Calculated properties

| crystal | case | method | remark | ⁷¹Ga quadrupolar coupling constant C_Q [MHz] |
|---|---|---|---|---|
| am-InGaZnO4 | Ga atom (bonded to 5 O at 1.82 to 2.01 Å), defect-free, melt-quenched sample 8 | LAK on r²SCAN geometries | such values missed their lab check; a learned potential made the glass | 29.2 |